First-principles data

Compound, Space group, Theory, Result
Au₃Al, Immm, DFT-r2SCAN, interband part of Im ε(ω) at a photon energy of 3 eV 11; interband part of Im ε(ω) at a photon energy of 5 eV 4.5
V4CAs2N, P-3m1, DFT-r2SCAN, interband part of Im ε(ω) at a photon energy of 0.5 eV 79; interband part of Im ε(ω) at a photon energy of 0.75 eV 48; interband part of Im ε(ω) at a photon energy of 1 eV 44; interband part of Im ε(ω) at a photon energy of 1.25 eV 40; interband part of Im ε(ω) at a photon energy of 1.5 eV 32; interband part of Im ε(ω) at a photon energy of 2 eV 21
Sr₃CoMn₂O₉, C2/m, r2SCAN+U, interband part of Im ε(ω) at a photon energy of 3 eV 4.9; interband part of Im ε(ω) at a photon energy of 5 eV 2.9
TaFeIrAl, F4̄3m, DFT-r2SCAN, interband part of Im ε(ω) at a photon energy of 3 eV 21; interband part of Im ε(ω) at a photon energy of 5 eV 13
Nb₅Mo, Cmmm, DFT-r2SCAN, interband part of Im ε(ω) at a photon energy of 0.5 eV 97; interband part of Im ε(ω) at a photon energy of 0.75 eV 31; interband part of Im ε(ω) at a photon energy of 1 eV 19; interband part of Im ε(ω) at a photon energy of 1.25 eV 18; interband part of Im ε(ω) at a photon energy of 1.5 eV 19; interband part of Im ε(ω) at a photon energy of 2 eV 23
Ca₂LaRh₂, Immm, DFT-r2SCAN, interband part of Im ε(ω) at a photon energy of 0.5 eV 41; interband part of Im ε(ω) at a photon energy of 0.75 eV 31; interband part of Im ε(ω) at a photon energy of 1 eV 22; interband part of Im ε(ω) at a photon energy of 1.25 eV 20; interband part of Im ε(ω) at a photon energy of 1.5 eV 19; interband part of Im ε(ω) at a photon energy of 2 eV 19
CaLaS₂, P4/mmm, DFT-r2SCAN, interband part of Im ε(ω) at a photon energy of 3 eV 0.64; interband part of Im ε(ω) at a photon energy of 5 eV 4.0
IrZn₂, I4/mmm, DFT-r2SCAN, interband part of Im ε(ω) at a photon energy of 0.5 eV 0.41; interband part of Im ε(ω) at a photon energy of 0.75 eV 2.6; interband part of Im ε(ω) at a photon energy of 1 eV 13; interband part of Im ε(ω) at a photon energy of 1.25 eV 18; interband part of Im ε(ω) at a photon energy of 1.5 eV 21; interband part of Im ε(ω) at a photon energy of 2 eV 19
SmCuAl, P-62m, DFT-r2SCAN, interband part of Im ε(ω) at a photon energy of 0.5 eV 51; interband part of Im ε(ω) at a photon energy of 0.75 eV 39; interband part of Im ε(ω) at a photon energy of 1 eV 36; interband part of Im ε(ω) at a photon energy of 1.25 eV 28; interband part of Im ε(ω) at a photon energy of 1.5 eV 28; interband part of Im ε(ω) at a photon energy of 2 eV 21
ScHfCu6, Pmm2, DFT-r2SCAN, interband part of Im ε(ω) at a photon energy of 0.5 eV 78; interband part of Im ε(ω) at a photon energy of 0.75 eV 41; interband part of Im ε(ω) at a photon energy of 1 eV 28; interband part of Im ε(ω) at a photon energy of 1.25 eV 19; interband part of Im ε(ω) at a photon energy of 1.5 eV 16; interband part of Im ε(ω) at a photon energy of 2 eV 13
Cu5Zn7, C2/m, DFT-r2SCAN, interband part of Im ε(ω) at a photon energy of 3 eV 13; interband part of Im ε(ω) at a photon energy of 5 eV 5.2
BaMg₂RhIn, P4/mmm, DFT-r2SCAN, interband part of Im ε(ω) at a photon energy of 0.5 eV 12; interband part of Im ε(ω) at a photon energy of 0.75 eV 11; interband part of Im ε(ω) at a photon energy of 1 eV 10; interband part of Im ε(ω) at a photon energy of 1.25 eV 7.3; interband part of Im ε(ω) at a photon energy of 1.5 eV 7.9; interband part of Im ε(ω) at a photon energy of 2 eV 12
Sc₂IrPt, P4/mmm, DFT-r2SCAN, interband part of Im ε(ω) at a photon energy of 0.5 eV 55; interband part of Im ε(ω) at a photon energy of 0.75 eV 42; interband part of Im ε(ω) at a photon energy of 1 eV 24; interband part of Im ε(ω) at a photon energy of 1.25 eV 22; interband part of Im ε(ω) at a photon energy of 1.5 eV 16; interband part of Im ε(ω) at a photon energy of 2 eV 9.2
Nb₇Au, P4/mmm, DFT-r2SCAN, interband part of Im ε(ω) at a photon energy of 0.5 eV 106; interband part of Im ε(ω) at a photon energy of 0.75 eV 71; interband part of Im ε(ω) at a photon energy of 1 eV 60; interband part of Im ε(ω) at a photon energy of 1.25 eV 44; interband part of Im ε(ω) at a photon energy of 1.5 eV 36; interband part of Im ε(ω) at a photon energy of 2 eV 29
Ti₂CuGa₂, P4/mbm, DFT-r2SCAN, interband part of Im ε(ω) at a photon energy of 3 eV 12; interband part of Im ε(ω) at a photon energy of 5 eV 10
ordered Hf₀.₂Ti₀.₈Fe, P4/mmm, DFT-r2SCAN, interband part of Im ε(ω) at a photon energy of 0.5 eV 21; interband part of Im ε(ω) at a photon energy of 0.75 eV 21; interband part of Im ε(ω) at a photon energy of 1 eV 19; interband part of Im ε(ω) at a photon energy of 1.25 eV 18; interband part of Im ε(ω) at a photon energy of 1.5 eV 21; interband part of Im ε(ω) at a photon energy of 2 eV 37